Calculated properties

When LaScS2 (space group P4/mmm) is calculated with r²SCAN, the density of states within about 0.4 eV of the Fermi level is 0.645 states/eV per atom, the highest zone-centre vibration of the computed cell is 324.0 cm⁻¹ and the energy of mixing from ScS and LaS in the Fm-3m structure is 183.2 meV/atom.

When In7PAs6 (space group R3m) is calculated with GFN1-xTB (tight binding) (remark: without LO-TO splitting), the highest zone-center phonon is 337 cm-1.

We ran WC on Ca2LaSc (space group P4mm) and found that its formation energy is 0.1 eV/atom.

We ran vdW-DF-cx on AgTeF6 (space group Fm-3m) and found that its lowest optical phonon at the zone centre (negative if imaginary) is -56.83 cm⁻¹.

We ran LDA on FePdCu2 (space group P4mm) (+2% [100] uniaxial strain) and found that its density of states within about 0.2 eV of the Fermi level is 0.664 states/eV per atom, its mean Fermi velocity is 3.850 10⁵ m/s, its spin polarisation near the Fermi level is -48.17 % and its largest spin moment on one atom is 2.681 μB.

We ran r²SCAN on Sr2Ag6AlGa3 (space group P-6m2) and found that its formation energy is -0.2 eV/atom.

When WVPd4 (space group P4/mmm) is calculated with PET-OMAD-S (machine-learned potential) (remark: without LO-TO splitting), the highest zone-center phonon is 277 cm-1.

We ran PBEsol+D3(BJ) on BeCd4SeTe4 (space group R3m) and found that its electron effective mass is 0.08 m_e.

When Nb5WC3N3 (space group P3m1) is calculated with PET-OMAD-S (machine-learned potential), the shear modulus (Hill average) is 168.8 GPa, the Young's modulus (Hill average) is 427.8 GPa, the elastic constant C11 is 536.7 GPa, the elastic constant C12 is 205.2 GPa, the elastic constant C13 is 174.6 GPa and the elastic constant C33 is 573.5 GPa.

We ran PBEsol+D3(BJ) on In4SnO8 (space group C2/m) (remark: doubtful: it includes the strain energy of another functional's geometry) and found that its formation energy is -1.6 eV/atom.

When Hf3TiIn (space group Imm2) is calculated with HSE (remark: without LO-TO splitting), the highest zone-center phonon is 231 cm-1.

We ran r²SCAN on PtGe4S2Se3 (space group R3m) (remark: without LO-TO splitting) and found that its highest zone-center phonon is 236 cm-1.

We ran HSE on Cs4Ca2TeS3 (space group Cm) and found that its density is 3.347 g/cm³, its mean distance to the nearest neighbour is 3.049 Å, its lattice constant a is 15.92 Å, its lattice constant b is 7.311 Å, its lattice constant c is 8.024 Å and its β of the conventional cell is 117.4 °.

We ran r²SCAN on Sc3Tl2InTe6 (space group C2/m) and found that its highest zone-centre vibration of the computed cell is 233.4 cm⁻¹ and its energy of mixing from ScInTe2 and ScTlTe2 in the R-3m structure is 0.840 meV/atom.

When r-boron nitride (-1% [11-20] uniaxial strain) is calculated with GFN1-xTB (tight binding), the energy relative to the unstrained cell is 2.267 meV/atom and the uniaxial stress, positive in tension is -7.865 GPa.

When ZnTe (space group F-43m) (-1.6% uniaxial strain along [111]) is calculated with PET-MAD-S 1.6 (machine-learned potential), the energy relative to the unstrained cell is 1.722 meV/atom and the uniaxial stress, positive in tension is -1.240 GPa.

When Lu2CN2O2 (space group P63/mmc) is calculated with DD-RSH-CAM, the calculated band gap is 6.3 eV.

When HfRh2Pd (space group P4/mmm) is calculated with HSE, the calculated band gap is 0.0 eV.

When fergusonite LuNbO4 (space group C2/c) (+2.4% uniaxial strain along [100], other dimensions held) is calculated with GGA-PBEsol (remark: without LO-TO splitting), the highest zone-center phonon is 784 cm-1.

When BaScAgTeSe2 (space group Cmc21) is calculated with r²SCAN+D3(BJ)-ATM, the hole mass (harmonic mean over directions) is 0.503 m_e and the energy of mixing from BaScAgSe3 and BaScAgTe3 in the Cmcm structure is 5.037 meV/atom.

When Li2Ta2SeS3 (space group P3m1) is calculated with WC, the volume is 16 Å³/atom.

We ran r²SCAN+rVV10 on Ga3AsSb2 (space group P-4m2) and found that its calculated band gap is 0.2 eV.

When ordered Ge0.6Si0.4 (space group R-3m) (+1.5% biaxial strain parallel to (0001)) is calculated with PET-OMAD-S (machine-learned potential), the energy relative to the unstrained cell is 4.856 meV/atom and the mean in-plane stress, positive in tension is 2.364 GPa.

We ran GGA-PBEsol on PtCuGa2 (space group I-4m2) (remark: without LO-TO splitting) and found that its highest zone-center phonon is 206 cm-1.